Simulation summary

When NbSiP (P4/nmm, #129) is calculated with PET-MAD-S 1.6 (machine-learned potential), the shear modulus (Hill average) is 84.10 GPa, the Young's modulus (Hill average) is 213.3 GPa, the elastic constant C11 is 274.7 GPa, the elastic constant C12 is 102.1 GPa, the elastic constant C13 is 69.49 GPa and the elastic constant C33 is 352.0 GPa.
We ran PET-OMat-S (machine-learned potential) on Y2AlC (R-3m, #166) and found that its shear modulus (Hill average) is 39.05 GPa, its Young's modulus (Hill average) is 96.45 GPa, its elastic constant C11 is 129.3 GPa, its elastic constant C12 is 36.06 GPa, its elastic constant C13 is 23.89 GPa and its elastic constant C33 is 120.7 GPa.
When TiNi2B2 (I4/mmm, #139) is calculated with SevenNet-l3i5 (machine-learned potential), the shear modulus (Hill average) is 94.62 GPa, the Young's modulus (Hill average) is 246.3 GPa, the elastic constant C11 is 319.3 GPa, the elastic constant C12 is 164.5 GPa, the elastic constant C13 is 150.5 GPa and the elastic constant C33 is 294.2 GPa.
When ordered Ge0.75Si0.25O2 (C2/m, #12) is calculated with PET-OMAD-S (machine-learned potential), the shear modulus (Hill average) is 145.3 GPa, the Young's modulus (Hill average) is 361.8 GPa, the Poisson's ratio (Hill average) is 0.245, the longitudinal speed of sound in a polycrystal is 8.652 km/s, the transverse speed of sound in a polycrystal is 5.029 km/s and the elastic Debye temperature is 798.5 K.
When Ru2HfSi (P4/mmm) is calculated with r²SCAN, the shear modulus (Hill average) is 125.5 GPa, the Young's modulus (Hill average) is 321.6 GPa, the highest zone-centre vibration of the computed cell is 281.0 cm⁻¹, the Poisson's ratio (Hill average) is 0.281, the longitudinal speed of sound in a polycrystal is 5.933 km/s and the transverse speed of sound in a polycrystal is 3.275 km/s.
We ran PBEsol on Ti6AuTe2 (P-62m, #189) and found that its shear modulus (Hill average) is 51.02 GPa, its Young's modulus (Hill average) is 135.5 GPa, its elastic constant C11 is 212.0 GPa, its elastic constant C12 is 112.7 GPa, its elastic constant C13 is 92.38 GPa and its elastic constant C33 is 174.0 GPa.
When AgYTe2 (R3m) is calculated with PET-OMat-S (machine-learned potential), the shear modulus (Hill average) is 4.31 GPa, the Young's modulus (Hill average) is 11.50 GPa, the elastic constant C11 is 39.89 GPa, the elastic constant C12 is 23.66 GPa, the elastic constant C13 is 3.40 GPa and the elastic constant C33 is 7.31 GPa.
When Pt3Ag5 (R-3m, #166) is calculated with PBEsol, the shear modulus (Hill average) is 51.69 GPa, the Young's modulus (Hill average) is 141.3 GPa, the elastic constant C11 is 280.1 GPa, the elastic constant C12 is 142.6 GPa, the elastic constant C13 is 121.1 GPa and the elastic constant C33 is 261.4 GPa.
When Ga5P3Sb2 (R3m) is calculated with PBEsol, the shear modulus (Hill average) is 38.42 GPa, the Young's modulus (Hill average) is 96.60 GPa, the elastic constant C11 is 120.8 GPa, the elastic constant C12 is 42.41 GPa, the elastic constant C13 is 32.81 GPa and the elastic constant C33 is 139.3 GPa.
When Ga3InAs2Sb2 (Pmm2) is calculated with PBEsol, the shear modulus (Hill average) is 28.92 GPa, the Young's modulus (Hill average) is 73.89 GPa, the Poisson's ratio (Hill average) is 0.277, the Vickers hardness (empirical estimate) is 4.368 GPa, the longitudinal speed of sound in a polycrystal is 4.126 km/s and the transverse speed of sound in a polycrystal is 2.291 km/s.
We ran MACE-MPA-0 (machine-learned potential) on Mo3Si4Ge2 (C2, #5) and found that its shear modulus (Hill average) is 139.0 GPa, its Young's modulus (Hill average) is 344.7 GPa, its highest zone-centre vibration of the computed cell is 367.7 cm⁻¹, its energy of mixing from MoSi2 and MoGe2 in the P6222 structure is 29.79 meV/atom, its Poisson's ratio (Hill average) is 0.240 and its longitudinal speed of sound in a polycrystal is 7.536 km/s.
We ran PET-OMat-S (machine-learned potential) on WNi3Ga2 (P4/mmm) and found that its shear modulus (Hill average) is 46.68 GPa, its Young's modulus (Hill average) is 128.8 GPa, its elastic constant C11 is 240.1 GPa, its elastic constant C12 is 136.6 GPa, its elastic constant C13 is 170.8 GPa and its elastic constant C33 is 179.6 GPa.